Simulation summary

| crystal | symmetry | system | method | remark | result |
|---|---|---|---|---|---|
| Sn4O5 | #12 | - | HSE06 | doubtful: it includes the strain energy of another functional's geometry | enthalpy of formation -1.04 eV atom⁻¹ |
| C34H28N4 | #12 | P = 6 GPa | rVV10 | without LO-TO splitting | highest optical phonon frequency at Γ 3225 cm^-1 |
| Ag5Al4 | #71 | +2.4% biaxial strain in (010), no Poisson relaxation | PET-OMAD-S (machine-learned potential) | - | strain energy 11.47 meV/atom; mean in-plane stress σ∥ (positive = tensile) 4.558 GPa |
| ZnCd3SeTe3 | #160 | - | BLYP | - | computed minimum direct band gap 0.218 eV |